[r²SCAN+rVV10 with HSE06 band edges] V₃S (110) (I4̄2m) contact on BaMgF₄ (010) (Cmc2₁) (remark: this method failed a lab check: a barrier's change between two metals on one substrate): Schottky barrier height for electrons = 2.05 eV, Schottky barrier height for holes = 7.42 eV